YNbO4 (yttrium niobate) [P-4m2], at a pressure of 8 GPa by DFT-LDA → direction-averaged hole mass mh (harmonic mean) 1.246 m₀
HfSnS4 [P3m1] by DFT (PBE) → direction-averaged hole mass mh (harmonic mean) 0.817 m₀
Mg2CdHgTe4 [Cm], +1.5% biaxial strain parallel to (001), zero out-of-plane strain by RPBE → direction-averaged hole mass mh (harmonic mean) 0.253 m₀, strain-induced change in total energy 3.511 meV per atom, mean biaxial stress (tension positive) 1.018 GPa
YScSi2O7 [C2/c], C2 order with 33% unlike pairs by DFT (PBEsol) (remark: doubtful) → direction-averaged hole mass mh (harmonic mean) 2.857 m₀
InAlAs2 [P3m1] by optB88-vdW → direction-averaged hole mass mh (harmonic mean) 0.151 m₀
BaMgOS [R3m] by DFT (PBEsol) → direction-averaged hole mass mh (harmonic mean) 0.708 m₀
ordered In0.6Al0.4Sb [I-4m2] by AM05 (remark: doubtful: the gap is so narrow that the bands may be inverted) → direction-averaged hole mass mh (harmonic mean) 0.054 m₀
MgSnO2 [P4mm], at a pressure of 4 GPa by PBEsol+D3 → direction-averaged hole mass mh (harmonic mean) 0.556 m₀
double perovskite MgPb2TeO6 [Fm-3m] by mBJ+SOC → direction-averaged hole mass mh (harmonic mean) 0.807 m₀
ordered Sn0.125Si0.875C [P3m1], biaxially strained by -1.2% in the (0001) plane by GFN1-xTB (tight binding) → direction-averaged hole mass mh (harmonic mean) 1.226 m₀, strain-induced change in total energy 5.216 meV per atom, mean biaxial stress (tension positive) -6.164 GPa
BiNO4 [I41/amd] by DFT (PBE) → direction-averaged hole mass mh (harmonic mean) 2.265 m₀
ordered WS1.25Se0.75 [P3m1], biaxially strained by -3% in the (0001) plane by DFT (PBE) → direction-averaged hole mass mh (harmonic mean) 1.382 m₀
SnSi4C5 [R3m] by revPBE+D3(BJ) → direction-averaged hole mass mh (harmonic mean) 0.611 m₀
Ge4P2BrCl, 2D sheet, uniaxially strained in-plane by +1.5%, normal to a shortest lattice vector by DFT-LDA (remark: doubtful) → direction-averaged hole mass mh (harmonic mean) 0.744 m₀
ordered Na0.5Li0.5S [P6_3/mmc] by SCAN → direction-averaged hole mass mh (harmonic mean) 0.822 m₀
CuF2, sheet, -1.2% biaxial strain in its plane by rSCAN → direction-averaged hole mass mh (harmonic mean) 3.000 m₀, maximum spin magnetic moment on a single atom 0.766 Bohr magnetons, strain-induced change in total energy 4.758 meV per atom, mean in-plane 2D stress (positive = tensile) -0.799 N/m
Ba2ZrTiO6 [Fm-3m] by SCAN → direction-averaged hole mass mh (harmonic mean) 1.215 m₀
ordered CuI0.25Cl0.75 [P-43m], biaxially strained by -3% in the (111) plane by r2SCAN meta-GGA → direction-averaged hole mass mh (harmonic mean) 0.847 m₀, strain-induced change in total energy 8.563 meV per atom, mean biaxial stress (tension positive) -1.946 GPa
3C-silicon carbide [F-43m], under uniaxial strain of +2.4% in the [001] direction by DFT (PBEsol) (remark: doubtful) → direction-averaged hole mass mh (harmonic mean) 0.496 m₀; vs experimental value: unstrained SiC (3C, F-43m): hole mass = 0.45 m_e
Rb2MoO4 [C2/m], +1.5% uniaxial strain along [100] by DFT (PBE) → direction-averaged hole mass mh (harmonic mean) 4.269 m₀, uniaxial stress σ (positive in tension) 0.436 GPa
AlNbO4 (aluminium niobate) [P2_1/c], at a pressure of 6 GPa by r2SCAN meta-GGA → direction-averaged hole mass mh (harmonic mean) 1.572 m₀
hexagonal boron nitride, under uniaxial strain of +1% in the [1-100] direction by r2SCAN+rVV10 (remark: doubtful) → direction-averaged hole mass mh (harmonic mean) 0.977 m₀
orthorhombic mercury(II) oxide, +1.5% [001]/[100] shear strain by PBE+D3(BJ) → direction-averaged hole mass mh (harmonic mean) 1.278 m₀, strain-induced change in total energy 0.098 meV per atom, shear stress τ 0.121 GPa
ordered WSe1.25Te0.75 [Cm] by PBE+D3(BJ) → direction-averaged hole mass mh (harmonic mean) 1.025 m₀